Simulation summary

1. C54 TiGe2 (space group Fddd): DFT (r2SCAN) wavelength of the reflectance dip 580 nm, reflectivity at the dip wavelength 51 %
2. hexagonal Mg₆RhSb₂ (space group P-62m, no. 189): DFT (r2SCAN) wavelength of the reflectance dip 420 nm, reflectivity at the dip wavelength 39 %